DFT results

Task: estimate the HSE12s result for the (10-10) surface of hexagonal Y6Ga2Al in P-62m (6.7 Å thick).
Answer: workfunction 2.91 eV

Task: estimate the PBEsol result for a (001) film of VFe2Pt2 (about 8 Å thick ({110} on the underlying tetragonal axes), with Ni for the outermost Pt) (remark: doubtful).
Answer: workfunction 4.54 eV

Q: What does rMS-RPBEl give for the (001) surface of NaCl-type ThC (13.2 Å thick)?
A: The workfunction is 2.60 eV.

Task: estimate the PBEsol result for the (010) surface of monoclinic Tb2Fe2CSi2 in C2/m (5.8 Å thick).
Answer: workfunction 3.97 eV

Task: estimate the HISS result for a (110) film of Ir4Rh4Ni (about 11 Å thick (on the ordered crystal's own axes), with Pd for the outermost Ir).
Answer: workfunction 5.14 eV

Q: What does PBEsol give for the (001) surface of cubic Cr4SnS8 in F-43m (15.0 Å thick)?
A: The workfunction is 5.00 eV.

Task: estimate the LDA result for a (110) surface slab of Ti4RhAg (~8 Å thick, outermost Rh replaced by Au).
Answer: workfunction 4.35 eV

Task: estimate the mBEEF result for the (001) surface of Ta2W in Cmcm (9.2 Å film).
Answer: workfunction 4.87 eV

Task: estimate the HSE06 result for the (100) surface of tetragonal TiSiSb in P4/nmm (10.8 Å thick).
Answer: workfunction 4.31 eV

Q: What does HSE06 give for the (001) surface of orthorhombic BaNiGe in Cmce (15.4 Å thick) (remark: doubtful: this k-mesh is coarse for a metal)?
A: The workfunction is 3.68 eV.

Q: What does PBEsol give for the (110) surface of tetragonal Ru4Pt3 in I4/mmm (5.7 Å thick)?
A: The workfunction is 5.23 eV.

Task: estimate the r²SCAN result for the (100) surface of orthorhombic Pd4Ge in Cmmm (8.0 Å thick).
Answer: workfunction 4.61 eV

Task: estimate the HISS result for the (100) surface of orthorhombic TaW5Mo in Fmm2 (7.9 Å thick).
Answer: workfunction 4.11 eV

Q: What does SOGGA give for the (0001) surface of Pt3Ag2 in P-3m1 (11.8 Å film)?
A: The workfunction is 5.94 eV.

Task: estimate the PBEsol result for the (100) surface of tetragonal ScRh2Si2 in I4/mmm (7.9 Å thick).
Answer: workfunction 4.52 eV

Task: estimate the r²SCAN result for the (001) surface of tetragonal MgZrSb in P4/nmm (14.7 Å thick).
Answer: workfunction 3.80 eV

Task: estimate the rMS-RPBEl result for the (010) surface of monoclinic La5Ag4 in C2/m (8.0 Å thick).
Answer: workfunction 2.68 eV

Q: What does PBEsol give for the (101) surface of tetragonal Fe5Ir in P4/mmm (10.7 Å thick)?
A: The workfunction is 4.29 eV.

Q: What does mBEEF give for the (100) surface of Co2NiAl in I-4m2 (7.3 Å film) (remark: doubtful)?
A: The workfunction is 4.70 eV.

Q: What does HSE06 give for the (100) surface of tetragonal ordered ZrIn0.5Al0.5 in I4/mmm (8.6 Å thick)?
A: The workfunction is 3.86 eV.

Task: estimate the HSE06 result for the (11-20) surface of hexagonal NbAuSe2 in P6_3/mmc (8.5 Å thick) (remark: doubtful).
Answer: workfunction 4.38 eV

Task: estimate the r²SCAN result for the (110) surface of TiNiAl2 in P4/mmm (8.0 Å film).
Answer: workfunction 4.45 eV

Q: What does r2SCAN+SOC give for the (101) surface of tetragonal Mg2Au3Bi in P4/mmm (6.3 Å thick)?
A: The workfunction is 3.74 eV.

Q: What does HSE12+SOC give for the (110) surface of cubic ZrIr2Zn in Fm-3m (8.9 Å thick)?
A: The workfunction is 4.38 eV.